When the reaction Al(C2H5)2(MeCp)* → Al(C2H5)2* + (MeCp)* on Al/Sc-terminated Al3Sc(111) is calculated with rev-vdW-DF2 (remark: this method puts whole depositions too far uphill), the reaction energy E$_{rxn}$, non-interacting separate adsorbates is -0.93 eV.
We ran RPBE//rev-vdW-DF2 on the reaction NO* → N* + O* on Mo/N-terminated β-Mo2N(001) (remark: not checked against measurements) and found that its reaction energy E$_{rxn}$, non-interacting separate adsorbates is -1.73 eV.